Computed values

Q: What does rev-vdW-DF2 give for the band of the O-H stretch of OH bonded to Si (one mode per cell) at the reacting site after the step O-H* + Hf(OiPr)4 → O-Hf(OiPr)3* + iPrOH on OH-terminated α-cristobalite SiO$_{2}$(101) with 4.9 single Si-OH groups per nm² (slab model with a cell area of 1.6 nm²) (remark: not checked against measurements; the product may have lower forms)?
A: The infrared band strength per cell for out-of-plane polarisation is 7.5 km/mol.